Simulation summary

N-terminated rock-salt TiN(111) / CsCl-type RuAl(110) junction, sequence from the lowest layer up, 10:6 near-coincidence of surface cells, strains within 1.2%, 19° rotation between one crystal's close-packed rows and the next's; r²SCAN (remark: an idealized interface); net areal charge density σ_Bader of the lower TiN: -7.8 e/nm²; Bader net charge per unit area, upper RuAl: 7.8 e/nm²